Simulation summary

excess boron atom in a-Ru50Ta50, mean across models, saddle point controlling the easiest unbounded migration path by r2SCAN meta-GGA (remark: a learned potential made the glass) => shortest B–host distance 2.01 Å, coordination number of B 6.3